Calculated properties

Mo(110) (clean surface), MoO2Cl2 adsorbed on a full inhibitor layer of hexanethiol (bound by HexSH → C6H13* + S* + ½ H2; 2.6 per nm²), cell footprint 1.54 nm²
functional: transition-state theory on optB88-vdW//r2SCAN+rVV10
remark: not checked against measurements; the inhibitors move aside, over an unknown barrier; with estimated vibrations
Arrhenius activation energy of molecular desorption (400 °C): 2.17 eV
log10 of the rate constant of molecular desorption in s⁻¹ (250 °C): -2.7
log10 of the rate constant of molecular desorption in s⁻¹ (400 °C): 2.0
log10 of the rate constant of molecular desorption in s⁻¹ (550 °C): 4.9

amorphous Ga2O3, Ga atom (bonded to 5 O at 1.85 to 2.15 Å), defect-free, quenched sample 1
functional: LAK on r2SCAN geometries
remark: such values missed their lab check; a learned potential made the glass
quadrupole coupling C_Q of ⁷¹Ga: 17.5 MHz

threefold-coordinated Ga atom with one dangling bond and three N neighbours, near the interface between Si₃N₄ and the polar faces of Al₀.₂₅Ga₀.₇₅N, 0.6 Å into the Al0.25Ga0.75N from interface 1, the metal face, (0001), of Al0.25Ga0.75N against Si3N4, total charge +1, reaction: Ga-H + H on an anion → bare Ga + H2
functional: hybrid DFT (HSE06)
remark: one path at one site in one model; not checked against measurements
energy of the initial state relative to the neutral dangling bond alone, H2 in the gas and a hole at the valence edge of Al0.25Ga0.75N: -3.72 eV
energy of the transition state relative to the neutral dangling bond alone, H2 in the gas and a hole at the valence edge of Al0.25Ga0.75N: -2.37 eV
energy of the final state relative to the neutral dangling bond alone, H2 in the gas and a hole at the valence edge of Al0.25Ga0.75N: -2.77 eV

substitutional Cl on the O site in amorphous In-Zn-O (In:Zn = 1:5), charge +1, as a chloride ion, with Cl bonded to Zn at 2.36 Å, Zn at 2.39 Å, In at 2.57 Å, In at 2.89 Å
functional: DFT (r2SCAN)
remark: a learned potential made the glass
highest harmonic wavenumber of the defect's atoms, with the host held: 243 cm-1
Bader charge of that Cl: -0.64 e

gas-phase dissociative ionization e⁻ + Nb(NtBu)(NEt2) → Nb(NEt2) + NtBu⁺ (rearranged) + 2 e⁻
functional: B2GP-PLYP-D3(BJ)//ωB97X-D3(BJ)
remark: not checked against measurements; a ground state's spin is unsure
thermochemical threshold energy at 0 K: 11.50 eV

Pca2_1 ZrO₂ (100) slab in vacuum (4 cation layers), uncapped clean surfaces, c-axis polar
functional: LDA on r2SCAN+rVV10 geometries
remark: not checked against measurements
energy of the crystal that it was cut from relative to the bulk monoclinic (P21/c) phase: 40.1 meV per cation

cleavage of the Rh(OAc)–OAc bond in gas-phase Rh(OAc)₂
functional: r2SCAN-D4//ωB97X-D3(BJ)
remark: not checked against measurements
bond dissociation energy at 0 K: 4.01 eV

cubic aluminium arsenide, Ti_{Al} center
functional: r2SCAN with HSE06 band edges
remark: this method missed its lab check on levels
zero phonon line (electron capture at charge +1): 1.08 eV
relaxation energy (electron capture at charge +1): 0.16 eV
mean phonon energy (electron capture at charge +1): 41 meV
lower bound on the Huang Rhys factor (electron capture at charge +1): 3.8
classical barrier to nonradiative capture (electron capture at charge +1): 1.37 eV
emission width at 300 K (electron capture at charge +1): 0.23 eV

cubic indium monoarsenide (F-43m), Bi_{As} center, atoms exchanged with reservoirs of the pure elements
functional: r2SCAN+rVV10 with HSE06 band edges
remark: not checked against measurements
formation energy with Fermi level in mid gap: 0.97 eV
most stable charge with Fermi level in mid gap: 0.00 e

amorphous InGaZnO4 of low density (4.75 g/cm³), Ga atom (with a share of the trapped electrons; neighbours O at 1.83, 1.88 and 1.93 Å; nearest metal Ga at 2.42 Å; 2.96 Å from the defect) at interstitial H (charge -1; as a hydroxyl; nearest metals Ga at 2.4 Å, Zn at 2.6 Å, In at 2.6 Å, Ga at 3.0 Å and Ga at 3.1 Å)
functional: HSE06 ΔSCF on r2SCAN geometries
remark: not checked against measurements; a learned potential made the glass; metals trap two of the electrons, and in HSE06 such forms are almost never as stable as charge +1; includes a lasting rearrangement of the glass; without the cell's charged background, about 0.2 eV higher per unit of positive charge
core-level Ga 2p binding-energy shift (relative to its element's mean in the defect-free film): -0.59 eV

CH₂NH adsorbate on Ni(111)
functional: rev-vdW-DF2
zero-point energy change on adsorption: 0.03 eV
net Bader charge on the adsorbate: -0.39 e
work function change on adsorption (one adsorbate per 0.85 nm²): -0.78 eV
highest harmonic wavenumber of the adsorbate: 3361 cm-1

AlN(0001), with NH2 on three in four of the top Al atoms and NH3 on the rest, C atom (in CHF2; bonded to H and 2 F, and to N of the surface) of reacted CF2 (turned into CHF2 (with H from the slab, on N)), coverage 1.00 per nm²
functional: r2SCAN ΔSCF on r2SCAN+rVV10 geometries
remark: its lab check passed, but had no case like this; the slab has an unscreened polarization field; the slab's own field lowers the top's lines by roughly 0.55 eV against the substrate's; other products may be lower
core-level C 1s binding energy (from the vacuum level of the adsorbate-free surface, calibrated to one measured line): 293.76 eV